[PBEsol on HSE06 bands+SOC] wurtzite BP (space group #186), +1% biaxial strain in the (10-10) plane (remark: doubtful): isotropically averaged electron mobility μ_e at room temperature = 2995 cm²/(V s), electron mobility (strain-plane average, 300 K) = 3307 cm²/(V s), out-of-plane component of the electron mobility μ_n under in-plane strain (300 K) = 2370 cm²/(V s), isotropically averaged hole mobility (T = 300 K) = 3290 cm²/(V s), ⟨μ_h⟩ in the strained plane (300 K) = 2243 cm²/(V s), mobility of holes along the normal to the strained plane at room temperature = 5384 cm²/(V s) [experiment: unstrained BP (zincblende, F-43m): electron mobility = 120 cm²/(V s) (300 K, drift mobility), hole mobility = 500 cm²/(V s) (300 K, heavy holes)]
[PBEsol on HSE06 bands+SOC] 3R-MoSe2, +2.4% biaxial strain in the (0001) plane (remark: doubtful): isotropically averaged electron mobility μ_e at room temperature = 183.2 cm²/(V s), electron mobility (strain-plane average, 300 K) = 274.4 cm²/(V s), out-of-plane component of the electron mobility μ_n under in-plane strain (300 K) = 0.680 cm²/(V s), isotropically averaged hole mobility (T = 300 K) = 249.9 cm²/(V s), ⟨μ_h⟩ in the strained plane (300 K) = 323.0 cm²/(V s) [experiment: MoSe2 (P63/mmc): electron mobility = 15 cm²/(V s) (298 K, n-type)]
[PBEsol on HSE06 bands+SOC] Mg1 S2 Zn1 (space group #156), -1.2% biaxial strain in the (0001) plane: isotropically averaged electron mobility μ_e at room temperature = 302.4 cm²/(V s), electron mobility (strain-plane average, 300 K) = 312.7 cm²/(V s), out-of-plane component of the electron mobility μ_n under in-plane strain (300 K) = 281.9 cm²/(V s), isotropically averaged hole mobility (T = 300 K) = 21.05 cm²/(V s), ⟨μ_h⟩ in the strained plane (300 K) = 26.35 cm²/(V s), mobility of holes along the normal to the strained plane at room temperature = 10.46 cm²/(V s)
[PBEsol on HSE06 bands+SOC] wurtzite BeO (space group P63mc): isotropically averaged electron mobility μ_e at room temperature = 451.4 cm²/(V s), basal-plane electron mobility at room temperature = 444.0 cm²/(V s), μ_e,∥c (300 K) = 466.4 cm²/(V s), electron mobility (strain-plane average, 300 K) = 455.2 cm²/(V s), out-of-plane component of the electron mobility μ_n under in-plane strain (300 K) = 444.0 cm²/(V s)
[PBEsol on HSE06 bands+SOC] Al1 P1 S4 (space group #23): isotropically averaged electron mobility μ_e at room temperature = 40.56 cm²/(V s), isotropically averaged hole mobility (T = 300 K) = 19.86 cm²/(V s)
[PBEsol on HSE06 bands+SOC] half-Heusler LiCaP (space group #216): isotropically averaged electron mobility μ_e at room temperature = 47.07 cm²/(V s)
[PBEsol on HSE06 bands+SOC] CdI2-type SiS2, +2.4% shear strain between [11-20] and [0001]: isotropically averaged electron mobility μ_e at room temperature = 97.81 cm²/(V s), isotropically averaged hole mobility (T = 300 K) = 48.41 cm²/(V s)
[PBEsol on HSE06 bands+SOC] wurtzite ZnS (space group P63mc), -1.2% uniaxial strain along [11-20]: isotropically averaged electron mobility μ_e at room temperature = 441.1 cm²/(V s), electron mobility along the stress direction at room temperature = 422.8 cm²/(V s), mean transverse electron mobility (⊥ to the loading axis, 300 K) = 450.2 cm²/(V s), isotropically averaged hole mobility (T = 300 K) = 50.96 cm²/(V s), hole mobility along the stress direction at room temperature = 91.61 cm²/(V s), average μ_h normal to the stress axis at room temperature = 30.64 cm²/(V s) [experiment: unstrained ZnS (cubic, F-43m): electron mobility = 165 cm²/(V s) (300 K); unstrained ZnS (β, zincblende, F-43m): hole mobility = 10 cm²/(V s)]
[PBEsol on HSE06 bands+SOC] LiYRhAs (space group F-43m) (remark: doubtful): isotropically averaged electron mobility μ_e at room temperature = 52.13 cm²/(V s)
[PBEsol on HSE06 bands+SOC] Ag1 Sc1 Te2 (space group #156): isotropically averaged electron mobility μ_e at room temperature = 32.43 cm²/(V s), basal-plane electron mobility at room temperature = 32.86 cm²/(V s), μ_e,∥c (300 K) = 31.56 cm²/(V s), isotropically averaged hole mobility (T = 300 K) = 240.3 cm²/(V s), hole mobility in the ab plane at room temperature = 287.9 cm²/(V s), 300 K hole mobility along the crystallographic c axis = 145.3 cm²/(V s)
[PBEsol on HSE06 bands+SOC] Ga3P2As (space group P3m1), -3% biaxial strain in the (0001) plane: isotropically averaged electron mobility μ_e at room temperature = 216.0 cm²/(V s), electron mobility (strain-plane average, 300 K) = 155.1 cm²/(V s), out-of-plane component of the electron mobility μ_n under in-plane strain (300 K) = 337.6 cm²/(V s), isotropically averaged hole mobility (T = 300 K) = 554.7 cm²/(V s), ⟨μ_h⟩ in the strained plane (300 K) = 773.6 cm²/(V s), mobility of holes along the normal to the strained plane at room temperature = 116.9 cm²/(V s)
[PBEsol on HSE06 bands+SOC] hexagonal BN, at 2 GPa: isotropically averaged electron mobility μ_e at room temperature = 38.80 cm²/(V s), basal-plane electron mobility at room temperature = 55.50 cm²/(V s), isotropically averaged hole mobility (T = 300 K) = 89.71 cm²/(V s), hole mobility in the ab plane at room temperature = 119.1 cm²/(V s), 300 K hole mobility along the crystallographic c axis = 30.92 cm²/(V s) [experiment: BN (hexagonal (h-BN), P63/mmc) at ambient pressure: hole mobility = 20 cm²/(V s); BN (hexagonal, P63/mmc) at ambient pressure: electron mobility = 50 cm²/(V s)]
[PBEsol on HSE06 bands+SOC] Ge2 Si1 (space group #119): isotropically averaged electron mobility μ_e at room temperature = 904.7 cm²/(V s), basal-plane electron mobility at room temperature = 1065 cm²/(V s), μ_e,∥c (300 K) = 584.0 cm²/(V s), isotropically averaged hole mobility (T = 300 K) = 1861 cm²/(V s), hole mobility in the ab plane at room temperature = 1861 cm²/(V s), 300 K hole mobility along the crystallographic c axis = 1859 cm²/(V s)
[PBEsol on HSE06 bands+SOC] Hf1 O4 Sn1 (space group #65), +0.5% biaxial strain in the (001) plane: isotropically averaged electron mobility μ_e at room temperature = 190.1 cm²/(V s), electron mobility (strain-plane average, 300 K) = 178.0 cm²/(V s), out-of-plane component of the electron mobility μ_n under in-plane strain (300 K) = 214.3 cm²/(V s)
[PBEsol on HSE06 bands+SOC] Ba1 Sb2 Sr2 (space group #164): isotropically averaged electron mobility μ_e at room temperature = 72.92 cm²/(V s), basal-plane electron mobility at room temperature = 68.40 cm²/(V s), μ_e,∥c (300 K) = 81.97 cm²/(V s), isotropically averaged hole mobility (T = 300 K) = 86.98 cm²/(V s), hole mobility in the ab plane at room temperature = 50.89 cm²/(V s), 300 K hole mobility along the crystallographic c axis = 159.2 cm²/(V s)
[PBEsol on HSE06 bands+SOC] Al1 As1 Ga1 Sb1 (space group #25), -1.6% biaxial strain in the (001) plane: isotropically averaged electron mobility μ_e at room temperature = 2124 cm²/(V s), electron mobility (strain-plane average, 300 K) = 1887 cm²/(V s), out-of-plane component of the electron mobility μ_n under in-plane strain (300 K) = 2599 cm²/(V s), isotropically averaged hole mobility (T = 300 K) = 1015 cm²/(V s), ⟨μ_h⟩ in the strained plane (300 K) = 1169 cm²/(V s), mobility of holes along the normal to the strained plane at room temperature = 706.3 cm²/(V s)